Simulation summary

When a single gas-phase pair of neutral N and P atoms (lowest electronic state found, classical scattering by the repulsive part of the potential, P striking N at rest, by laboratory energy) is calculated with scalar-relativistic r2SCAN (remark: not checked against measurements), the nuclear stopping cross section (at 321 eV) is 277 eV Å², the nuclear stopping cross section (at 963 eV) is 430 eV Å², the nuclear stopping cross section (at 3211 eV) is 590 eV Å² and the nuclear stopping cross section (at 9634 eV) is 683 eV Å².
When an isolated pair of neutral F and Pb atoms (lowest electronic state found, classical scattering by the repulsive part of the potential, F striking Pb at rest, by laboratory energy) is calculated with scalar-relativistic r2SCAN (remark: not checked against measurements), the nuclear stopping cross section (at 109 eV) is 59.1 eV Å², the nuclear stopping cross section (at 328 eV) is 108 eV Å², the nuclear stopping cross section (at 1092 eV) is 184 eV Å² and the nuclear stopping cross section (at 3275 eV) is 270 eV Å².